Simulation summary

MgO in Fm-3m, F on O's site next to F on O's site, in its lowest form at each charge / DD-r2SCAN (remark: not checked against measurements) / lowest eigenvalue of the elastic dipole tensor in charge state 0 (positive for lattice expansion): 14.1 eV / middle principal value of the elastic dipole tensor P_ij at q = 0 (positive = expands the crystal): 14.9 eV / highest principal component of the elastic dipole tensor, P_max (charge state 0, positive for expansion of the host): 22.5 eV
Na2In in C222_1, r2SCAN structure, axes a < c < b / HSE06 + Boltzmann transport with a constant mean free path (remark: the same calculation in r2SCAN missed its lab check; its Fermi surface is small, so slight doping could change this greatly) / 295 K Hall concentration (unsigned, from the mean Hall coefficient): 0.0268 ×10²² cm⁻³ / Hall mobility per nm of mean free path at 295 K: 7.21 cm2/V·s